Computed values

Within DFT-r2SCAN, Nb5Mo4Al (P4/mmm) is found to have an E_form of -0.16 eV per atom.

Ba2Cu3O5 (Immm) was studied in MACE-MPA-0 (machine-learned potential), where its E_form equals -1.50 eV per atom.

GeTaTi (P-62m) was studied in rSCAN (remark: doubtful: it includes the strain energy of another functional's geometry), where its E_form equals -0.52 eV per atom.

Fe3Al5 (P4/mmm) was studied in DFT-r2SCAN, where its E_form equals -0.21 eV per atom.

Al4Co2CuPt (I4/mmm) was studied in DFT-PBEsol, where its E_form equals -0.58 eV per atom.

BaSbO3 (C2/m) was studied in rSCAN (remark: doubtful: it includes the strain energy of another functional's geometry), where its E_form equals -2.28 eV per atom.

Within DFT-r2SCAN, GeSi5VW2 (Fmm2) is found to have an E_form of -0.27 eV per atom.

Within optB88-vdW, GaPdY2 (Fm-3m) (remark: doubtful: it includes the strain energy of another functional's geometry) is found to have an E_form of -0.76 eV per atom.

Within MACE-MPA-0 (machine-learned potential), Y3Pt2AgIn3 (P-62m) is found to have an E_form of -0.84 eV per atom.

Within PBEsol+D3(BJ)-ATM, Au8Sn (I4/mmm) is found to have an E_form of -0.04 eV per atom.

Within r²SCAN+D4, Ba2MgSr8 (C2/m) (remark: doubtful: it includes the strain energy of another functional's geometry) is found to have an E_form of 0.03 eV per atom.

Within PET-MAD-S 1.6 (machine-learned potential), Ta3VB4 (Cm) is found to have an E_form of -0.87 eV per atom.

Within DFT-r2SCAN, Hg6S5Te (P1) (remark: doubtful: it includes the strain energy of another functional's geometry) is found to have an E_form of -0.18 eV per atom.

Within DFT-HSE06, Cu2LaNi2Sc (P-3m1) (remark: doubtful: it includes the strain energy of another functional's geometry) is found to have an E_form of -0.27 eV per atom.

Al7As4GaP4 (Cm) was studied in DFT-HSE06 (remark: doubtful: it includes the strain energy of another functional's geometry), where its E_form equals -0.65 eV per atom.

Within PET-OMat-S (machine-learned potential), Hf2PtS2SeTe3 (Cm) (remark: doubtful: it includes the strain energy of another functional's geometry) is found to have an E_form of -0.82 eV per atom.